Computed values

- MoBr adsorbed on Mo/Si-terminated tetragonal MoSi2(110): rev-vdW-DF2 shortest Mo–Si bond length between adsorbate and surface 2.35 Å, minimum Mo(ads)-Mo(surf) bond distance 2.40 Å, intramolecular Mo–Br bond length of the adsorbed species 2.44 Å